DD-PBE0 on HSE06 geometries predicts that the aluminum-fluorine pair (Al_Hf–F_O) in monoclinic HfO2 (P2_1/c) (charge +1, spin 1/2, on the O site with 3 Hf at a mean 2.08 Å, about C1 symmetry, nucleus: O with 3 Hf at 2.05 to 2.15 Å, 2.67 Å from the atom with the most spin) (remark: a lower, rearranged state exists) has a ¹⁷O hyperfine coupling (A_xx + A_yy + A_zz)/3 of -9.38 MHz, a ¹⁷O dipolar hyperfine coupling T (A∥ = a_iso + 2T) of -11.7 MHz and a net unpaired spin inside the atomic Voronoi polyhedron of 0.068 electrons. r2SCAN+rVV10 predicts that 3-hexyne adsorbed on Mo (110), bare (1.12 nm² supercell) has a minimum C(molecule)–Mo(surface) distance of 2.14 Å, a maximum C-C bond elongation in the molecule upon adsorption of 17 % and a total Bader charge of the adsorbed molecule of -1.14 e. DD-PBE0 on HSE06 geometries predicts that phosphorus on the oxygen site (P_O) in sapphire (Al2O3) (charge 0, spin 1/2, about C2 symmetry, nucleus: Al with 5 O at 1.79 to 2.14 Å and 1 P at 2.24 Å, 2.24 Å from the atom with the most spin, mean of 2 alike) has a quadrupole coupling constant C_Q(²⁷Al) of -12.1 MHz and a net unpaired spin inside the atomic Voronoi polyhedron of 0.043 electrons. r2SCAN predicts that the oxygen-phosphorus pair (O_N–P_N) in wurtzite GaN (P6_3mc) (q = +1) has a Bader charge of one N atom 3.9 Å from the defect center of -1.62 e, an average Bader charge of 2 N atoms 4.2 Å from the defect center of -1.61 e and an average Bader charge of 2 N atoms 4.5 Å from the defect center of -1.61 e.